HSE06 hybrid DFT gives Ag3 Ca1 Si2 (space group No. 65) (fixed CaAg3Ga2 cell) a mean density of states in a window of roughly ±0.2 eV centred on E_F of 0.276 states/eV per atom.
AM05 predicts that Mo1 V4 (space group No. 166) (under 12 GPa) has a mean density of states in a window of roughly ±0.2 eV centred on E_F of 1.282 states/eV per atom.
HSE06 hybrid DFT gives Cu1 Mg1 Pt1 Ti1 (space group No. 119) (fixed MgTiIrPt cell) a mean density of states in a window of roughly ±0.2 eV centred on E_F of 0.470 states/eV per atom and a mean Fermi velocity ⟨v_F⟩ of 4.379 10⁵ m/s.
r2SCAN meta-GGA gives Mn4 Ru1 Ta1 (space group No. 216) (under biaxial strain of +2% in the (111) plane) a mean density of states in a window of roughly ±0.2 eV centred on E_F of 0.912 states/eV per atom, an E_strained − E_unstrained of 15.07 meV atom⁻¹ and an average of the two in-plane principal stresses (tension taken as positive) of 9.687 GPa.
r2SCAN meta-GGA predicts that Ge1 Sc2 Se1 (space group No. 166) (+3.38% shear, axes [0001] and [1-100]) has a mean density of states in a window of roughly ±0.2 eV centred on E_F of 0.160 states/eV per atom, a mean Fermi velocity ⟨v_F⟩ of 5.545 10⁵ m/s, an E_strained − E_unstrained of 4.777 meV atom⁻¹ and a shear component of the stress tensor of 2.208 GPa.
HSE12s gives Ru1 Ta5 (space group No. 12) a mean density of states in a window of roughly ±0.2 eV centred on E_F of 0.580 states/eV per atom.
HSE06 hybrid DFT gives Al1 Ni2 Pd1 (space group No. 123) a mean density of states in a window of roughly ±0.2 eV centred on E_F of 0.235 states/eV per atom, a spin polarisation of the electronic states near the Fermi level of 7.12 % and a max. atomic spin moment m_s of 0.773 μB.
DFT (PBEsol) predicts that HfAuCu4 (space group F-43m) (at 2 GPa) has a mean density of states in a window of roughly ±0.2 eV centred on E_F of 0.525 states/eV per atom.
DFT-LDA predicts that C1 Ga1 Hf1 Nb1 (space group No. 186) has a mean density of states in a window of roughly ±0.2 eV centred on E_F of 0.262 states/eV per atom.
HSE06 hybrid DFT predicts that As1 La2 P4 Sc3 (space group No. 44) (under biaxial strain of +2.4% in the (010) plane) has a mean density of states in a window of roughly ±0.2 eV centred on E_F of 0.048 states/eV per atom, an E_strained − E_unstrained of 15.72 meV atom⁻¹ and an average of the two in-plane principal stresses (tension taken as positive) of 4.357 GPa.
DFT (PBEsol) predicts that Ca3Ag2 (space group P-3m1) has a mean density of states in a window of roughly ±0.2 eV centred on E_F of 0.862 states/eV per atom, a Hill shear modulus of 11.45 GPa, a VRH Young's modulus of 30.69 GPa, an elastic modulus C11 of 44.87 GPa, an elastic modulus C12 of 26.51 GPa and an elastic modulus C13 of 24.17 GPa.
DFT (PBEsol) gives Ba1 La1 Te2 (space group No. 166) (under biaxial strain of +1% in the (0001) plane) a mean density of states in a window of roughly ±0.2 eV centred on E_F of 0.508 states/eV per atom, a mean Fermi velocity ⟨v_F⟩ of 5.232 10⁵ m/s, an E_strained − E_unstrained of 1.216 meV atom⁻¹ and an average of the two in-plane principal stresses (tension taken as positive) of 0.521 GPa.
HSE06 hybrid DFT gives Ca1 Ga1 Ge1 Rh3 (space group No. 187) a mean density of states in a window of roughly ±0.2 eV centred on E_F of 0.401 states/eV per atom, a Hill shear modulus of 73.68 GPa, a VRH Young's modulus of 189.0 GPa, an elastic modulus C11 of 216.4 GPa, an elastic modulus C12 of 71.38 GPa and an elastic modulus C13 of 120.5 GPa.
r2SCAN+rVV10 gives Ag1 Ba1 Na1 Se4 V1 (space group No. 82) a mean density of states in a window of roughly ±0.2 eV centred on E_F of 0.432 states/eV per atom, a spin polarisation of the electronic states near the Fermi level of 98.97 % and a max. atomic spin moment m_s of 1.229 μB.
OFR2 gives Au3 Pd1 Ti2 (space group No. 99) a mean density of states in a window of roughly ±0.2 eV centred on E_F of 0.534 states/eV per atom.
TM gives Mg1 P1 Pt5 (space group No. 123) a mean density of states in a window of roughly ±0.2 eV centred on E_F of 0.404 states/eV per atom.
HISS+SOC predicts that Nb1 W2 (space group No. 63) (under biaxial strain of +1.2% in the (100) plane) has a mean density of states in a window of roughly ±0.2 eV centred on E_F of 0.354 states/eV per atom, an E_strained − E_unstrained of 6.948 meV atom⁻¹ and an average of the two in-plane principal stresses (tension taken as positive) of 5.523 GPa.
DFT-LDA gives B2 CoGa (space group Pm-3m) (at 9 GPa) a mean density of states in a window of roughly ±0.2 eV centred on E_F of 0.648 states/eV per atom and a mean Fermi velocity ⟨v_F⟩ of 2.836 10⁵ m/s.
HSE06 hybrid DFT gives BaPtGa (space group P4/nmm) a mean density of states in a window of roughly ±0.2 eV centred on E_F of 0.592 states/eV per atom.
DFT-LDA gives Zn3Mg (space group P63/mmc) a mean density of states in a window of roughly ±0.2 eV centred on E_F of 0.243 states/eV per atom.
revTPSS predicts that TiRu2RhAl2 (space group P4mm) has a mean density of states in a window of roughly ±0.2 eV centred on E_F of 0.333 states/eV per atom.
optB88-vdW predicts that Lu3TeS2 (space group P-3m1) has a mean density of states in a window of roughly ±0.2 eV centred on E_F of 0.492 states/eV per atom.
r2SCAN meta-GGA predicts that Ga2 H2 Sr1 (space group No. 164) has a mean density of states in a window of roughly ±0.2 eV centred on E_F of 0.036 states/eV per atom.
r2SCAN meta-GGA predicts that In3 Pd1 Zn4 (space group No. 123) has a mean density of states in a window of roughly ±0.2 eV centred on E_F of 0.301 states/eV per atom.
DFT (PBEsol) predicts that Cu4 Pd1 Sb1 (space group No. 216) (under 8 GPa) has a mean density of states in a window of roughly ±0.2 eV centred on E_F of 0.376 states/eV per atom.
mBEEF gives Ge1 Pb4 Sn3 (space group No. 35) ([001] axis strained by +3.6%, remaining dimensions unchanged) a mean density of states in a window of roughly ±0.2 eV centred on E_F of 0.213 states/eV per atom.
SOGGA gives In1 Ta3 (space group No. 123) a mean density of states in a window of roughly ±0.2 eV centred on E_F of 0.535 states/eV per atom, a mean Fermi velocity ⟨v_F⟩ of 3.903 10⁵ m/s, a Hill shear modulus of 84.31 GPa, a VRH Young's modulus of 218.0 GPa, an elastic modulus C11 of 262.5 GPa and an elastic modulus C12 of 157.3 GPa.
HSE06 hybrid DFT gives HfZrCo2Zn (space group Imm2) (+0.75% uniaxial strain along [010]) a mean density of states in a window of roughly ±0.2 eV centred on E_F of 0.533 states/eV per atom, an E_strained − E_unstrained of 0.533 meV atom⁻¹ and a longitudinal stress in uniaxial tension (+) or compression (−) of 1.515 GPa.
DFT-LDA predicts that Al2 Cu1 Ir1 (space group No. 187) (fixed NiCuAl2 cell) has a mean density of states in a window of roughly ±0.2 eV centred on E_F of 0.484 states/eV per atom.
TASK predicts that Ca2 Hf1 P3 Sb1 Zr1 (space group No. 6) (ε_biax = +1% in the (001) plane, all other strains zero) has a mean density of states in a window of roughly ±0.2 eV centred on E_F of 0.084 states/eV per atom.
HSE06 hybrid DFT gives Cu5 Ge1 (space group No. 155) (under biaxial strain of +2.4% in the (0001) plane) a mean density of states in a window of roughly ±0.2 eV centred on E_F of 0.257 states/eV per atom, an E_strained − E_unstrained of 10.49 meV atom⁻¹ and an average of the two in-plane principal stresses (tension taken as positive) of 4.776 GPa.
DFT (PBEsol) predicts that P2 Pt3 (space group No. 115) (fixed Rh3P2 cell) has a mean density of states in a window of roughly ±0.2 eV centred on E_F of 0.549 states/eV per atom, a free-carrier plasma energy averaged over all directions of 4.055 eV, a basal-plane Drude plasma energy ħω_p of 4.211 eV, a ħω_p,c of 3.723 eV, a direction-averaged ρλ of 14.29 10⁻¹⁶ Ω m² and a ρ_0λ within the basal plane of 13.70 10⁻¹⁶ Ω m².